We ran HSE06 on C14H14CuN4O8(100) surface in P-1, No. 2 (outermost layer H (out of OH), subsurface a half layer of H, a half layer of C, C, a half layer of H, a half layer of H, N, N, a half layer of C, C, C, a half layer of H, H, O (out of OH) and CO, from the bulk band edges) and found that its electron affinity (EA) is 0.70 eV.
When ordered Hg0.5Zn0.5Te(001) surface in P-4m2, No. 115 (outermost layer a half layer of Hg, subsurface Te, from the bulk band edges) is calculated with HSE06, the electron affinity (EA) is 4.14 eV.
When Li4Ga3Si3O12Br sodalite(211) surface (outermost layer O, subsurface O, a half layer of Li, Li (out of LiO) and GaSiO, from the bulk band edges) is calculated with HSE06, the electron affinity (EA) is 2.88 eV.
Measurements on HfO2 (phase not stated) find an electron affinity of 2.7 eV. When the (100) surface of HfO2 in P42/nmc (ending in HfO2 over HfO2, from the bulk band edges) is calculated with HSE06, the electron affinity (EA) is 0.28 eV.
We ran r²SCAN on PN2H(100) surface in P212121, No. 19 (outermost layer H (out of NH), subsurface N, N (out of NH) and P, from the bulk band edges) and found that its electron affinity (EA) is -0.52 eV.
We ran HSE06 on the (11-20) surface of Cs3(B12H12)Br in R-3m (ending in half a plane of Cs over 2 H, from the bulk band edges) and found that its electron affinity (EA) is -0.05 eV.
When SrLa2RhO6(001) surface in P21/c, No. 14 (outermost layer O, subsurface 2 La, from the bulk band edges) is calculated with r²SCAN, the electron affinity (EA) is 2.69 eV.
We ran r²SCAN on the (10-11) surface of KTe3O6F in R-3 (ending in O over Te2O2F, from the bulk band edges) and found that its electron affinity (EA) is 3.41 eV.
When Ba4HfTi3O12(100) surface in I4mm, No. 107 (outermost layer HfTi3O8, subsurface Ba4O4, from the bulk band edges) is calculated with r²SCAN, the electron affinity (EA) is 4.07 eV.
When the (001) surface of BaS3 in P21212 (ending in S over S and BaS, from the bulk band edges) is calculated with HSE06, the electron affinity (EA) is 4.20 eV.
When Zr2Pt2GaBi(001) surface in I-42d, No. 122 (outermost layer Zr2GaBi, subsurface 2 Pt, from the bulk band edges) is calculated with HSE06, the electron affinity (EA) is 3.13 eV.
When AgGaGeSe4(110) surface in I-4, No. 82 (outermost layer a half layer of Se, subsurface AgGaSe2, from the bulk band edges) is calculated with HSE06, the electron affinity (EA) is 4.74 eV.
We ran HSE06 on Mg4P6N12Se(211) surface in I-43m, No. 217 (outermost layer a half layer of N, subsurface N, from the bulk band edges) and found that its electron affinity (EA) is 0.83 eV.
When LaY7O12(110) surface in C2/c, No. 15 (outermost layer YO2, subsurface O, from the bulk band edges) is calculated with HSE06, the electron affinity (EA) is -0.22 eV.
When full-Heusler Ru2CrGe(100) surface (outermost layer 2 Ru, subsurface CrGe, from the bulk band edges) is calculated with HSE06, the electron affinity (EA) is 2.97 eV.
When Sc3SbO7(110) surface in C2221, No. 20 (outermost layer a half layer of O, subsurface 2 O, O, Sc2Sb2, O, 2 O, 2 O and O, from the bulk band edges) is calculated with r²SCAN, the electron affinity (EA) is 3.02 eV.